Simulation summary

Crystal	Symmetry	System	Functional	Distance from the Li atom to its nearest neighbour, Te (charge -1) [Å]	Displacement of the Li atom from the lattice site (charge -1) [Å]
α-GeTe	R3m, No. 160	Li at the Ge position	DFT-HSE06	2.83	0.04